Relaxed structures from a DFT study of RhCl(CO)2 adsorbed on Si-terminated MnP-type RhSi(011) (axes b < a < c) precovered with 7.6 Cl per nm²

They can include metastable forms and reference structures, such as a clean host or a free molecule. Learned potentials proposed many of the starting structures, and made any amorphous part.

A slab (C2Cl13O2Rh49Si48), relaxed in rev-vdW-DF2 with the first 48 atoms held:
114
Lattice="13.2151 0 0 -5.5688 11.9845 0 0 0 27.5" pbc="T T F"
Si 12.645 1.027 6
Si 5.431 1.414 6
Si 7.949 4.023 6
Si 0.735 4.41 6
Si 3.253 7.019 6
Si 9.255 7.406 6
Si -1.443 10.016 6
Si 4.559 10.403 6
Rh 10.353 0.718 6.726
Rh 1.421 2.201 6.726
Rh 5.657 3.714 6.726
Rh 9.94 5.197 6.726
Rh 0.961 6.71 6.726
Rh 5.244 8.194 6.726
Rh -3.735 9.707 6.726
Rh 0.548 11.19 6.726
Rh 3.475 0.243 6.992
Rh 7.711 1.756 6.992
Rh -1.221 3.239 6.992
Rh 3.015 4.752 6.992
Rh 7.298 6.235 6.992
Rh -1.681 7.748 6.992
Rh 2.602 9.231 6.992
Rh 6.838 10.744 6.992
Si 3.701 2.543 7.718
Si 9.702 2.93 7.718
Si -0.995 5.539 7.718
Si 5.006 5.926 7.718
Si 7.524 8.535 7.718
Si 0.31 8.922 7.718
Si 2.828 11.531 7.718
Si -4.386 11.918 7.718
Si 0.161 2.173 8.795
Si 6.162 2.559 8.795
Si 8.68 5.169 8.795
Si 1.466 5.556 8.795
Si 3.984 8.165 8.795
Si -3.23 8.552 8.795
Si -0.712 11.161 8.795
Si 5.289 11.548 8.795
Rh 6.848 0.35 9.521
Rh 11.084 1.863 9.521
Rh 2.152 3.346 9.521
Rh 6.388 4.859 9.521
Rh -2.544 6.343 9.521
Rh 1.692 7.856 9.521
Rh 5.975 9.339 9.521
Rh -3.004 10.852 9.521
Rh -0.443 4.418 9.742
Rh 4.235 1.406 9.794
Rh 8.441 2.934 9.778
Rh 3.754 5.936 9.783
Rh 8.062 7.406 9.771
Rh -0.941 8.93 9.764
Rh 3.36 10.392 9.786
Rh 7.571 11.899 9.765
Si 9.115 0.736 10.492
Si 1.949 1.057 10.51
Si 4.417 3.729 10.508
Si 10.491 4.068 10.473
Si -0.29 6.724 10.496
Si 5.806 7.04 10.53
Si 1.077 10.058 10.511
Si 8.245 9.695 10.557
Si 5.658 0.402 11.607
Si 11.688 0.825 11.635
Si 0.952 3.377 11.645
Si 6.937 3.849 11.637
Si 9.415 6.413 11.574
Si 2.253 6.798 11.59
Si 4.77 9.383 11.585
Si -2.457 9.741 11.618
Rh -1.377 3.133 12.185
Rh -1.758 7.525 12.223
Rh 3.354 0.073 12.291
Rh 7.659 1.591 12.282
Rh 2.959 4.583 12.283
Rh 2.461 9.075 12.291
Rh 6.774 10.572 12.281
Rh 9.184 4.108 12.403
Rh 7.144 6.136 12.359
Rh 4.132 11.571 12.439
Rh 0.737 1.146 12.465
Rh 5.013 2.59 12.464
Rh 0.343 5.606 12.472
Rh 4.517 7.165 12.49
Rh -0.184 10.124 12.483
Rh 8.848 8.636 12.682
Si 9.951 1.948 13.253
Si 2.772 2.243 13.323
Si 5.183 4.973 13.341
Si -4.253 10.966 13.343
Si 1.911 11.243 13.314
Si -1.786 5.106 13.357
Si 0.357 7.943 13.35
Si 6.551 8.255 13.4
Rh 9.537 6.334 14.029
Cl 6.479 2.094 14.376
Cl 1.698 4.963 14.378
Cl 3.295 8.104 14.386
Cl 5.48 10.979 14.361
Cl -1.39 11.096 14.389
C -3.513 8.223 14.657
C 8.346 5.458 15.232
Cl 9.972 2.031 15.322
Cl -4.586 11.367 15.348
Cl 2.82 2.178 15.387
Cl 4.99 4.952 15.396
Cl 0.251 7.994 15.412
Cl 1.941 11.191 15.375
Cl -1.806 5.292 15.508
Cl 6.505 8.194 15.477
O -3.143 8.775 15.611
O 7.89 4.889 16.115

A slab (C2Cl13O2Rh49Si48), relaxed in rev-vdW-DF2 with the first 48 atoms held:
114
Lattice="13.2151 0 0 -5.5688 11.9845 0 0 0 27.5" pbc="T T F"
Si 12.645 1.027 6
Si 5.431 1.414 6
Si 7.949 4.023 6
Si 0.735 4.41 6
Si 3.253 7.019 6
Si 9.255 7.406 6
Si -1.443 10.016 6
Si 4.559 10.403 6
Rh 10.353 0.718 6.726
Rh 1.421 2.201 6.726
Rh 5.657 3.714 6.726
Rh 9.94 5.197 6.726
Rh 0.961 6.71 6.726
Rh 5.244 8.194 6.726
Rh -3.735 9.707 6.726
Rh 0.548 11.19 6.726
Rh 3.475 0.243 6.992
Rh 7.711 1.756 6.992
Rh -1.221 3.239 6.992
Rh 3.015 4.752 6.992
Rh 7.298 6.235 6.992
Rh -1.681 7.748 6.992
Rh 2.602 9.231 6.992
Rh 6.838 10.744 6.992
Si 3.701 2.543 7.718
Si 9.702 2.93 7.718
Si -0.995 5.539 7.718
Si 5.006 5.926 7.718
Si 7.524 8.535 7.718
Si 0.31 8.922 7.718
Si 2.828 11.531 7.718
Si -4.386 11.918 7.718
Si 0.161 2.173 8.795
Si 6.162 2.559 8.795
Si 8.68 5.169 8.795
Si 1.466 5.556 8.795
Si 3.984 8.165 8.795
Si -3.23 8.552 8.795
Si -0.712 11.161 8.795
Si 5.289 11.548 8.795
Rh 6.848 0.35 9.521
Rh 11.084 1.863 9.521
Rh 2.152 3.346 9.521
Rh 6.388 4.859 9.521
Rh -2.544 6.343 9.521
Rh 1.692 7.856 9.521
Rh 5.975 9.339 9.521
Rh -3.004 10.852 9.521
Rh -0.945 8.934 9.732
Rh 7.578 11.931 9.745
Rh 4.231 1.408 9.784
Rh 8.444 2.943 9.785
Rh -0.462 4.409 9.791
Rh 3.751 5.931 9.78
Rh 8.039 7.38 9.818
Rh 3.35 10.381 9.762
Si 9.088 0.723 10.498
Si 1.95 1.064 10.497
Si 4.421 3.735 10.504
Si 10.472 4.067 10.523
Si -0.277 6.736 10.484
Si 8.235 9.71 10.528
Si 1.065 10.064 10.502
Si 5.788 7.041 10.56
Si 5.628 0.417 11.593
Si 11.634 0.763 11.624
Si 0.969 3.394 11.59
Si 6.93 3.906 11.649
Si 9.412 6.462 11.564
Si 2.266 6.802 11.587
Si 4.805 9.442 11.639
Si -2.475 9.752 11.62
Rh -1.699 7.575 12.164
Rh 6.821 10.569 12.218
Rh 3.335 0.082 12.269
Rh 7.61 1.614 12.272
Rh -1.344 3.087 12.294
Rh 2.94 4.579 12.28
Rh 2.481 9.101 12.252
Rh 0.699 1.16 12.467
Rh 4.988 2.623 12.47
Rh 9.188 4.109 12.453
Rh 0.351 5.608 12.474
Rh 4.514 7.163 12.497
Rh -0.173 10.148 12.491
Rh 4.103 11.631 12.451
Rh 7.14 6.097 12.677
Rh 8.838 8.694 12.671
Si 9.835 1.911 13.292
Si 2.777 2.229 13.334
Si 0.352 7.955 13.348
Si 1.863 11.25 13.29
Si 5.089 4.97 13.404
Si -1.774 5.176 13.385
Si 6.497 8.418 13.398
Si -4.331 11.002 13.414
Rh 9.567 6.421 13.901
Cl 6.396 2.045 14.369
Cl -0.517 2.113 14.379
Cl 1.657 4.938 14.374
Cl 3.225 8.097 14.361
Cl -1.429 11.101 14.379
C 7.88 5.595 14.574
C -3.433 8.201 14.672
Cl 9.656 2.026 15.35
Cl 2.025 11.153 15.346
Cl 2.827 2.137 15.393
Cl 4.787 4.962 15.444
Cl 0.203 7.972 15.408
Cl 6.287 8.637 15.447
Cl -4.583 11.244 15.447
Cl -1.948 5.174 15.521
O 7.621 5.083 15.592
O -3.08 8.75 15.632

A slab (C2Cl13O2Rh49Si48), relaxed in rev-vdW-DF2 with the first 48 atoms held:
114
Lattice="13.2151 0 0 -5.5688 11.9845 0 0 0 27.5" pbc="T T F"
Si 12.645 1.027 6
Si 5.431 1.414 6
Si 7.949 4.023 6
Si 0.735 4.41 6
Si 3.253 7.019 6
Si 9.255 7.406 6
Si -1.443 10.016 6
Si 4.559 10.403 6
Rh 10.353 0.718 6.726
Rh 1.421 2.201 6.726
Rh 5.657 3.714 6.726
Rh 9.94 5.197 6.726
Rh 0.961 6.71 6.726
Rh 5.244 8.194 6.726
Rh -3.735 9.707 6.726
Rh 0.548 11.19 6.726
Rh 3.475 0.243 6.992
Rh 7.711 1.756 6.992
Rh -1.221 3.239 6.992
Rh 3.015 4.752 6.992
Rh 7.298 6.235 6.992
Rh -1.681 7.748 6.992
Rh 2.602 9.231 6.992
Rh 6.838 10.744 6.992
Si 3.701 2.543 7.718
Si 9.702 2.93 7.718
Si -0.995 5.539 7.718
Si 5.006 5.926 7.718
Si 7.524 8.535 7.718
Si 0.31 8.922 7.718
Si 2.828 11.531 7.718
Si -4.386 11.918 7.718
Si 0.161 2.173 8.795
Si 6.162 2.559 8.795
Si 8.68 5.169 8.795
Si 1.466 5.556 8.795
Si 3.984 8.165 8.795
Si -3.23 8.552 8.795
Si -0.712 11.161 8.795
Si 5.289 11.548 8.795
Rh 6.848 0.35 9.521
Rh 11.084 1.863 9.521
Rh 2.152 3.346 9.521
Rh 6.388 4.859 9.521
Rh -2.544 6.343 9.521
Rh 1.692 7.856 9.521
Rh 5.975 9.339 9.521
Rh -3.004 10.852 9.521
Rh -0.945 8.936 9.735
Rh 7.578 11.933 9.742
Rh 4.232 1.409 9.786
Rh 8.45 2.952 9.792
Rh -0.461 4.408 9.793
Rh 3.752 5.931 9.78
Rh 8.034 7.364 9.8
Rh 3.349 10.382 9.762
Si 9.086 0.728 10.497
Si 1.952 1.061 10.499
Si 4.424 3.737 10.504
Si 10.473 4.073 10.528
Si -0.277 6.737 10.482
Si 8.227 9.705 10.509
Si 1.066 10.066 10.5
Si 5.79 7.04 10.559
Si 5.636 0.422 11.597
Si 11.631 0.772 11.625
Si 0.971 3.386 11.592
Si 9.425 6.483 11.584
Si 2.269 6.801 11.586
Si 4.798 9.446 11.637
Si -2.483 9.746 11.628
Si 6.94 3.923 11.657
Rh -1.699 7.572 12.167
Rh 6.805 10.579 12.205
Rh 3.339 0.074 12.266
Rh 7.619 1.639 12.274
Rh -1.343 3.09 12.298
Rh 2.941 4.577 12.278
Rh 2.48 9.1 12.253
Rh 0.703 1.148 12.471
Rh 4.992 2.626 12.47
Rh 9.21 4.169 12.484
Rh 0.354 5.606 12.47
Rh 4.519 7.162 12.496
Rh -0.169 10.148 12.489
Rh 4.096 11.638 12.45
Rh 8.795 8.677 12.565
Rh 7.16 6.113 12.697
Si 9.837 1.923 13.291
Si 2.781 2.218 13.333
Si 0.357 7.955 13.345
Si 1.864 11.252 13.291
Si 5.091 4.975 13.402
Si -1.774 5.193 13.364
Si 6.491 8.429 13.381
Si -4.325 10.956 13.387
Rh 9.596 6.466 13.998
Cl -0.511 2.099 14.381
Cl 6.396 2.051 14.372
Cl 1.657 4.93 14.373
Cl 3.23 8.097 14.362
Cl -1.445 11.059 14.378
C 7.87 5.625 14.595
C -3.328 7.987 15.104
Cl 2.014 11.153 15.348
Cl 9.658 2.005 15.351
Cl 2.827 2.12 15.393
Cl 4.784 4.96 15.442
Cl 0.211 7.95 15.409
Cl 6.296 8.643 15.433
Cl -4.557 11.169 15.428
Cl -1.964 5.088 15.509
O 7.611 5.09 15.601
O -3.05 8.655 15.994

A slab (C2Cl13O2Rh49Si48), relaxed in rev-vdW-DF2 with the first 48 atoms held:
114
Lattice="13.2151 0 0 -5.5688 11.9845 0 0 0 27.5" pbc="T T F"
Si 12.645 1.027 6
Si 5.431 1.414 6
Si 7.949 4.023 6
Si 0.735 4.41 6
Si 3.253 7.019 6
Si 9.255 7.406 6
Si -1.443 10.016 6
Si 4.559 10.403 6
Rh 10.353 0.718 6.726
Rh 1.421 2.201 6.726
Rh 5.657 3.714 6.726
Rh 9.94 5.197 6.726
Rh 0.961 6.71 6.726
Rh 5.244 8.194 6.726
Rh -3.735 9.707 6.726
Rh 0.548 11.19 6.726
Rh 3.475 0.243 6.992
Rh 7.711 1.756 6.992
Rh -1.221 3.239 6.992
Rh 3.015 4.752 6.992
Rh 7.298 6.235 6.992
Rh -1.681 7.748 6.992
Rh 2.602 9.231 6.992
Rh 6.838 10.744 6.992
Si 3.701 2.543 7.718
Si 9.702 2.93 7.718
Si -0.995 5.539 7.718
Si 5.006 5.926 7.718
Si 7.524 8.535 7.718
Si 0.31 8.922 7.718
Si 2.828 11.531 7.718
Si -4.386 11.918 7.718
Si 0.161 2.173 8.795
Si 6.162 2.559 8.795
Si 8.68 5.169 8.795
Si 1.466 5.556 8.795
Si 3.984 8.165 8.795
Si -3.23 8.552 8.795
Si -0.712 11.161 8.795
Si 5.289 11.548 8.795
Rh 6.848 0.35 9.521
Rh 11.084 1.863 9.521
Rh 2.152 3.346 9.521
Rh 6.388 4.859 9.521
Rh -2.544 6.343 9.521
Rh 1.692 7.856 9.521
Rh 5.975 9.339 9.521
Rh -3.004 10.852 9.521
Rh 8.449 2.947 9.725
Rh 4.222 1.39 9.754
Rh -0.46 4.41 9.797
Rh 3.751 5.936 9.794
Rh 8.061 7.412 9.761
Rh -0.945 8.931 9.767
Rh 3.361 10.393 9.795
Rh 7.575 11.913 9.796
Si 9.104 0.735 10.454
Si 1.954 1.071 10.493
Si 4.412 3.717 10.505
Si 10.465 4.067 10.505
Si -0.296 6.736 10.504
Si 5.793 7.052 10.52
Si 1.073 10.073 10.513
Si 8.233 9.695 10.58
Si 5.646 0.439 11.643
Si 11.631 0.784 11.587
Si 0.975 3.415 11.599
Si 9.409 6.413 11.571
Si 2.259 6.833 11.602
Si 4.771 9.392 11.6
Si -2.48 9.744 11.615
Si 6.933 3.809 11.686
Rh 7.68 1.562 12.145
Rh 3.332 0.104 12.248
Rh -1.771 7.521 12.242
Rh -1.342 3.079 12.295
Rh 2.947 4.6 12.317
Rh 7.145 6.147 12.303
Rh 2.457 9.121 12.321
Rh 6.757 10.564 12.333
Rh 4.988 2.625 12.442
Rh 9.176 4.095 12.426
Rh 0.688 1.155 12.466
Rh 0.348 5.629 12.482
Rh 4.511 7.161 12.503
Rh -0.232 10.12 12.453
Rh 4.127 11.611 12.468
Rh 8.859 8.654 12.7
Si 9.744 1.939 13.313
Si 2.76 2.258 13.284
Si 5.215 4.945 13.308
Si -1.815 5.176 13.307
Si 0.367 7.977 13.346
Si 1.84 11.355 13.286
Si 6.552 8.247 13.396
Si -4.291 11.002 13.417
Rh 9.503 6.346 14.053
Cl -0.509 2.144 14.383
Cl 1.716 5.002 14.401
Cl 3.312 8.153 14.403
Cl 5.449 11.002 14.402
Cl -1.435 11.094 14.351
C -3.463 8.227 14.658
Cl 2.924 2.153 15.339
Cl 1.728 11.464 15.343
Cl 9.585 2.124 15.368
Cl 5.182 4.756 15.363
C 8.383 5.584 15.398
Cl 0.266 8.031 15.408
Cl -1.796 5.281 15.463
Cl 6.496 8.184 15.474
Cl -4.521 11.25 15.457
O -3.036 8.749 15.604
O 7.979 5.109 16.358

A slab (C2Cl13O2Rh49Si48), relaxed in rev-vdW-DF2 with the first 48 atoms held:
114
Lattice="13.2151 0 0 -5.5688 11.9845 0 0 0 27.5" pbc="T T F"
Si 12.645 1.027 6
Si 5.431 1.414 6
Si 7.949 4.023 6
Si 0.735 4.41 6
Si 3.253 7.019 6
Si 9.255 7.406 6
Si -1.443 10.016 6
Si 4.559 10.403 6
Rh 10.353 0.718 6.726
Rh 1.421 2.201 6.726
Rh 5.657 3.714 6.726
Rh 9.94 5.197 6.726
Rh 0.961 6.71 6.726
Rh 5.244 8.194 6.726
Rh -3.735 9.707 6.726
Rh 0.548 11.19 6.726
Rh 3.475 0.243 6.992
Rh 7.711 1.756 6.992
Rh -1.221 3.239 6.992
Rh 3.015 4.752 6.992
Rh 7.298 6.235 6.992
Rh -1.681 7.748 6.992
Rh 2.602 9.231 6.992
Rh 6.838 10.744 6.992
Si 3.701 2.543 7.718
Si 9.702 2.93 7.718
Si -0.995 5.539 7.718
Si 5.006 5.926 7.718
Si 7.524 8.535 7.718
Si 0.31 8.922 7.718
Si 2.828 11.531 7.718
Si -4.386 11.918 7.718
Si 0.161 2.173 8.795
Si 6.162 2.559 8.795
Si 8.68 5.169 8.795
Si 1.466 5.556 8.795
Si 3.984 8.165 8.795
Si -3.23 8.552 8.795
Si -0.712 11.161 8.795
Si 5.289 11.548 8.795
Rh 6.848 0.35 9.521
Rh 11.084 1.863 9.521
Rh 2.152 3.346 9.521
Rh 6.388 4.859 9.521
Rh -2.544 6.343 9.521
Rh 1.692 7.856 9.521
Rh 5.975 9.339 9.521
Rh -3.004 10.852 9.521
Rh 4.24 1.41 9.73
Rh 8.45 2.94 9.784
Rh -0.461 4.4 9.786
Rh 3.745 5.912 9.761
Rh 8.057 7.398 9.8
Rh -0.948 8.932 9.8
Rh 3.382 10.403 9.78
Rh 7.574 11.92 9.784
Si 9.114 0.729 10.487
Si 1.964 1.068 10.475
Si 4.417 3.705 10.502
Si 10.484 4.062 10.514
Si -0.282 6.726 10.505
Si 5.77 7.05 10.522
Si 8.241 9.716 10.518
Si 1.118 10.04 10.489
Si 5.593 0.369 11.6
Si 11.646 0.791 11.587
Si 0.955 3.373 11.588
Si 6.934 3.806 11.592
Si 9.49 6.393 11.606
Si 2.29 6.826 11.645
Si 4.762 9.369 11.661
Si -2.443 9.805 11.667
Rh 3.296 0.136 12.191
Rh 2.948 4.575 12.247
Rh 7.637 1.59 12.255
Rh -1.352 3.07 12.303
Rh 7.186 6.068 12.321
Rh -1.748 7.565 12.332
Rh 2.443 9.112 12.295
Rh 6.78 10.572 12.303
Rh 0.306 5.561 12.438
Rh -0.182 10.086 12.421
Rh 0.699 1.154 12.479
Rh 5.005 2.595 12.487
Rh 9.223 4.134 12.482
Rh 4.558 7.122 12.481
Rh 8.824 8.568 12.479
Rh 4.145 11.614 12.475
Si 1.861 11.344 13.131
Si 9.827 1.957 13.332
Si 2.795 2.177 13.349
Si 5.143 4.913 13.301
Si -1.916 5.226 13.327
Si 0.504 7.891 13.296
Si 6.577 8.234 13.333
Si -4.166 10.954 13.307
Cl 1.702 4.884 14.337
Cl 6.417 1.824 14.393
Cl -0.464 2.101 14.392
Cl 8.042 5.082 14.401
Cl -2.981 7.968 14.403
Cl 5.568 10.999 14.388
Rh 1.285 9.931 14.775
Cl 9.673 1.908 15.398
Cl 2.884 2.096 15.408
Cl 4.951 5.019 15.359
Cl -1.876 5.104 15.392
Cl 0.443 7.609 15.447
Cl 6.547 8.149 15.4
Cl -4.103 10.916 15.371
C 0.002 10.935 15.77
C 2.766 10.017 15.989
O -0.746 11.506 16.422
O 3.595 10.114 16.773

A slab (C2Cl13O2Rh49Si48), relaxed in rev-vdW-DF2 with the first 48 atoms held:
114
Lattice="13.2151 0 0 -5.5688 11.9845 0 0 0 27.5" pbc="T T F"
Si 12.645 1.027 6
Si 5.431 1.414 6
Si 7.949 4.023 6
Si 0.735 4.41 6
Si 3.253 7.019 6
Si 9.255 7.406 6
Si -1.443 10.016 6
Si 4.559 10.403 6
Rh 10.353 0.718 6.726
Rh 1.421 2.201 6.726
Rh 5.657 3.714 6.726
Rh 9.94 5.197 6.726
Rh 0.961 6.71 6.726
Rh 5.244 8.194 6.726
Rh -3.735 9.707 6.726
Rh 0.548 11.19 6.726
Rh 3.475 0.243 6.992
Rh 7.711 1.756 6.992
Rh -1.221 3.239 6.992
Rh 3.015 4.752 6.992
Rh 7.298 6.235 6.992
Rh -1.681 7.748 6.992
Rh 2.602 9.231 6.992
Rh 6.838 10.744 6.992
Si 3.701 2.543 7.718
Si 9.702 2.93 7.718
Si -0.995 5.539 7.718
Si 5.006 5.926 7.718
Si 7.524 8.535 7.718
Si 0.31 8.922 7.718
Si 2.828 11.531 7.718
Si -4.386 11.918 7.718
Si 0.161 2.173 8.795
Si 6.162 2.559 8.795
Si 8.68 5.169 8.795
Si 1.466 5.556 8.795
Si 3.984 8.165 8.795
Si -3.23 8.552 8.795
Si -0.712 11.161 8.795
Si 5.289 11.548 8.795
Rh 6.848 0.35 9.521
Rh 11.084 1.863 9.521
Rh 2.152 3.346 9.521
Rh 6.388 4.859 9.521
Rh -2.544 6.343 9.521
Rh 1.692 7.856 9.521
Rh 5.975 9.339 9.521
Rh -3.004 10.852 9.521
Rh 4.238 1.398 9.704
Rh 8.44 2.935 9.707
Rh 8.06 7.391 9.706
Rh -0.954 8.925 9.712
Rh -0.461 4.401 9.801
Rh 3.748 5.933 9.801
Rh 3.363 10.393 9.798
Rh 7.572 11.924 9.798
Si 9.113 0.731 10.47
Si 1.956 1.082 10.47
Si 4.416 3.712 10.509
Si 10.458 4.072 10.517
Si -0.284 6.724 10.484
Si 5.78 7.072 10.472
Si 8.242 9.702 10.513
Si 1.069 10.062 10.509
Si 11.647 0.825 11.614
Si 0.97 3.424 11.614
Si 2.251 6.817 11.618
Si 4.792 9.411 11.611
Si 5.65 0.431 11.694
Si 6.968 3.81 11.697
Si 9.467 6.429 11.701
Si -2.428 9.795 11.701
Rh 3.318 0.163 12.154
Rh 7.708 1.583 12.156
Rh 7.141 6.157 12.162
Rh -1.69 7.564 12.182
Rh -1.341 3.115 12.347
Rh 2.952 4.588 12.342
Rh 2.483 9.108 12.343
Rh 6.774 10.582 12.332
Rh 5.005 2.624 12.437
Rh 8.826 8.619 12.45
Rh -0.167 10.136 12.435
Rh 0.712 1.169 12.495
Rh 9.229 4.15 12.459
Rh 0.32 5.628 12.51
Rh 4.531 7.156 12.498
Rh 4.141 11.616 12.496
Si 9.795 1.964 13.305
Si 2.801 2.215 13.314
Si 5.259 4.948 13.278
Si -2 5.357 13.282
Si 0.404 7.969 13.321
Si 6.614 8.214 13.31
Si -4.139 10.95 13.282
Si 1.828 11.353 13.281
Cl -0.442 2.145 14.416
Cl 1.712 4.975 14.42
Cl 3.378 8.142 14.414
Cl 5.529 10.97 14.407
Cl 5.528 4.745 15.315
Cl -3.887 10.793 15.31
Cl 1.474 11.556 15.305
Cl 9.638 2.032 15.361
Cl 3.042 2.093 15.361
Cl -2.047 5.324 15.445
Cl 0.245 8.105 15.361
Cl 6.829 8.105 15.362
Rh 9.413 6.218 17.008
Cl -2.654 8.213 17.063
C 8.492 4.608 17.169
O 7.886 3.659 17.413
C 8.32 6.926 18.285
O 7.638 7.385 19.085

A slab (Cl12Rh48Si48), relaxed in rev-vdW-DF2 with the first 48 atoms held:
108
Lattice="13.2151 0 0 -5.5688 11.9845 0 0 0 27.5" pbc="T T F"
Si 12.645 1.027 6
Si 5.431 1.414 6
Si 7.949 4.023 6
Si 0.735 4.41 6
Si 3.253 7.019 6
Si 9.255 7.406 6
Si -1.443 10.016 6
Si 4.559 10.403 6
Rh 10.353 0.718 6.726
Rh 1.421 2.201 6.726
Rh 5.657 3.714 6.726
Rh 9.94 5.197 6.726
Rh 0.961 6.71 6.726
Rh 5.244 8.194 6.726
Rh -3.735 9.707 6.726
Rh 0.548 11.19 6.726
Rh 3.475 0.243 6.992
Rh 7.711 1.756 6.992
Rh -1.221 3.239 6.992
Rh 3.015 4.752 6.992
Rh 7.298 6.235 6.992
Rh -1.681 7.748 6.992
Rh 2.602 9.231 6.992
Rh 6.838 10.744 6.992
Si 3.701 2.543 7.718
Si 9.702 2.93 7.718
Si -0.995 5.539 7.718
Si 5.006 5.926 7.718
Si 7.524 8.535 7.718
Si 0.31 8.922 7.718
Si 2.828 11.531 7.718
Si -4.386 11.918 7.718
Si 0.161 2.173 8.795
Si 6.162 2.559 8.795
Si 8.68 5.169 8.795
Si 1.466 5.556 8.795
Si 3.984 8.165 8.795
Si -3.23 8.552 8.795
Si -0.712 11.161 8.795
Si 5.289 11.548 8.795
Rh 6.848 0.35 9.521
Rh 11.084 1.863 9.521
Rh 2.152 3.346 9.521
Rh 6.388 4.859 9.521
Rh -2.544 6.343 9.521
Rh 1.692 7.856 9.521
Rh 5.975 9.339 9.521
Rh -3.004 10.852 9.521
Rh 8.056 7.394 9.718
Rh -0.944 8.942 9.745
Rh 7.579 11.94 9.746
Rh 4.231 1.41 9.786
Rh 8.435 2.917 9.763
Rh -0.46 4.399 9.797
Rh 3.745 5.929 9.786
Rh 3.352 10.381 9.758
Si 9.1 0.718 10.506
Si 1.948 1.069 10.518
Si 4.412 3.734 10.519
Si 10.459 4.062 10.5
Si -0.285 6.725 10.481
Si 5.776 7.085 10.474
Si 8.219 9.715 10.486
Si 1.074 10.064 10.493
Si 5.636 0.41 11.589
Si 11.647 0.791 11.647
Si 0.979 3.405 11.616
Si 2.23 6.774 11.592
Si 4.793 9.445 11.649
Si -2.478 9.751 11.648
Si 6.969 3.863 11.653
Si 9.41 6.445 11.669
Rh 7.11 6.191 12.205
Rh -1.713 7.535 12.196
Rh 6.808 10.569 12.211
Rh 3.346 0.083 12.282
Rh 7.627 1.603 12.279
Rh -1.328 3.105 12.338
Rh 2.957 4.57 12.336
Rh 2.467 9.099 12.251
Rh 4.472 7.142 12.444
Rh 0.714 1.148 12.51
Rh 5.01 2.602 12.464
Rh 9.231 4.133 12.461
Rh 0.33 5.628 12.512
Rh 8.803 8.632 12.45
Rh -0.183 10.134 12.476
Rh 4.113 11.641 12.464
Si -2.012 5.35 13.066
Si 9.841 1.935 13.312
Si 5.23 4.999 13.302
Si 0.371 7.963 13.35
Si 6.532 8.318 13.289
Si -4.305 10.918 13.347
Si 1.876 11.237 13.293
Si 2.795 2.237 13.351
Cl 3.293 8.106 14.349
Cl 6.383 1.949 14.368
Cl -0.479 2.103 14.421
Cl 1.711 4.987 14.423
Cl -1.362 11.091 14.38
Cl 2.076 11.12 15.348
Cl 2.869 2.149 15.412
Cl 9.677 2.107 15.374
Cl 5.395 4.982 15.36
Cl 0.188 7.952 15.411
Cl 6.479 8.403 15.352
Cl -4.376 10.885 15.411
